Computed values

According to r2SCAN+D3(BJ), AuSe2Br6 (space group P-1, #2) (external pressure of 4 GPa) has a density of states N(E) averaged over approximately E_F ± 0.2 eV of 0.302 states/eV per atom. According to DFT (PBEsol), AsInPbCl6 (space group P312, #149) (remark: doubtful) has a CBM effective mass of 0.49 m_0. At the r2SCAN meta-GGA level, CaIrIn (space group Pnma) shows a density of states N(E) averaged over approximately E_F ± 0.4 eV of 0.441 states/eV per atom, a modulus of rigidity (Hill average) of 29.88 GPa, an aggregate Young's modulus Y (VRH) of 80.68 GPa, a Poisson's ratio (Hill) of 0.350, a longitudinal sound speed in the polycrystalline material of 3.837 km s⁻¹ and a transverse sound velocity v_t of the polycrystalline aggregate of 1.842 km s⁻¹. At the DFT-LDA level, C2Br3N (space group P21/c, #14) (external pressure of 1.5 GPa) shows a CBM effective mass of 1.75 m_0. According to AM05, Zn2LuSbO6 (space group C2/m, #12) (remark: doubtful: it includes the strain energy of another functional's geometry) has an enthalpy of formation of -1.9 eV atom⁻¹. At the r2SCAN meta-GGA level, CdSr2IrO5 (space group Immm, #71) shows an enthalpy of formation of -1.8 eV atom⁻¹. At the r2SCAN meta-GGA level, TiIr2 (space group Cmcm) shows an enthalpy of formation of -0.6 eV atom⁻¹. At the CHGNet 0.3.0 (machine-learned potential) level, YGe2TaO8 (space group I-4m2, #119) (uniaxial [001] strain of +3%) shows an average volume per atom of 12 Å^3/atom.